HSE06 gives tetragonal BeCdGe2As4 (space group No. 121) a calculated lowest direct bandgap of 0.31 eV, a calculated band gap in the presence of spin-orbit coupling of 0.10 eV, a crystallographic density D_x of 5.27 g/cm3 and a signed distance to the hull of all other phases (positive above) of 52 meV atom⁻¹.
HSE06 predicts that rhombohedral KScSe2 (space group No. 166) has a calculated lowest direct bandgap of 3.11 eV.